DFT results

Formula  Symmetry  Case  Method  Remark  Result
Co5Pd  P4/mmm  -  DFT-r2SCAN  -  DOS near E_F (about ±0.2 eV) 0.750 states/eV per atom; spin polarization near the Fermi level -61.76 %; maximum site-projected spin moment 1.986 Bohr magnetons
Y₈As₃PS₃  R3̄m, rhombohedral  neutral H in an interstitial position (Hᵢ), 30-atom cell  DFT-PBEsol  -  DOS near E_F (about ±0.4 eV) 0.357 states/eV per atom
Ti₂Ta₅  I4/mmm, tetragonal  neutral Ta vacancy (V_{Ta}) (next to 8 Ta), 35-atom cell  DFT-HSE06  -  DOS near E_F (about ±0.4 eV) 1.048 states/eV per atom
SnAu  -  (110)-oriented slab, about 15 Å thick, with Al for the outermost Sn  DFT-PBEsol  -  ⟨d_NN⟩ 2.853 Å; separation of the outermost nuclei along the surface normal 11.94 Å; nearest-neighbor distance between a substituted site and the rest of the film 2.645 Å
SnZnSSe  -  Ga substituting for Zn in a sheet, 1 in 9  DFT-HSE06  doubtful: the run may have ended in a false, metastable or unconverged electronic or spin state  electron affinity (EA) 3.8 eV
ZnBi₂O₄  C2/m, monoclinic  -  DFT-r2SCAN  -  V/N 15 Å³/atom
MgPb₄S₅  C2/m, monoclinic  -  DFT-HSE06  -  calculated widest band gap in the vicinity of the Fermi level 0.781 eV; calculated energy separation between the highest filled and lowest empty states 0.781 eV
SrPS₃  P2₁/c, monoclinic  Sn dopant on a P site (Sn_{P}), 25% Sn  DFT-HSE06  -  cell parameter a 6.915 Å; unit cell dimension b 7.767 Å; unit-cell parameter c 11.54 Å; average distance from the impurity site to the 4 nearest atoms 2.425 Å; relative change in volume per atom 4.279 %
KBe4As3  P4/mmm  neutral Be vacancy, 32-atom cell, from the pure elements  PET-OMat-S (machine-learned potential)  -  defect formation enthalpy ΔH_f 0.8 eV
Ti4Ta4C7N  C2/m  close pair  DFT-HSE06  doubtful: it includes the strain energy of another functional's geometry  energy change ΔE on forming the pair from isolated defects 0.131 eV
HfIrAl2  Cmcm  (010) surface, 14.3 Å film  PET-OMat-S (machine-learned potential)  -  surface energy per unit area 1.6 J/m²
ordered In₀.₅Al₀.₅P₀.₅Sb₀.₅  R3m, rhombohedral  Ge dopant on an In site (Ge_{In}) (next to 4 Sb), 1 in 8  DFT-HSE06  -  calculated energy separation between the highest filled and lowest empty states 0.000 eV